compound; system; functional; remark; net areal density of Pt atoms added per cycle at 200 °C [atoms/nm²]; net areal density of Si atoms added per cycle at 200 °C [atoms/nm²]
thermal ALD of PtSi on Si-terminated PtSi(011) (axes b < a < c) from Pt(CH3)2(cod), then SiHCl3, then H2; doses: 10 Pa for 2 s then 100 Pa for 10 s then 100 Pa for 10 s, with 5 s purges, cod: 1,5-cyclooctadiene; a mean-field microkinetic model on r²SCAN+rVV10//rev-vdW-DF2 (worse than guessing on published processes); "this model missed its lab check; growth from the precursor alone may be false; the model has no sink for the precursor's carbon, so any that stays limits growth; some by-products' volatility is assumed; no growth of PtSi, with solid C favoured; that may be false, as this functional puts deposition too far uphill; not yet steady"; 0.0087; 0.00